At the r2SCAN ΔSCF on r2SCAN+rVV10 geometries level, a C atom (in CHO; bonded to H and O, and to N of the surface) of reacted CO (turned into CH2NO (with NH2 from the slab, on Si)) on α-cristobalite SiO<sub>2</sub>(101) with a surface NH<sub>2</sub> density of 4.9 nm⁻² (coverage 0.61 per nm²) (remark: not checked against measurements; one of several forms of this termination; the surface is metastable, as it has a lower form; other products may be lower; less sure, as electrons probably drifted into a level that the hole pulls down) shows a core-level C 1s binding-energy shift (relative to C bonded to O in gaseous CO) of -3.97 eV and a final-state (screening) part of the C 1s shift (relative to C bonded to O in gaseous CO) of -3.02 eV.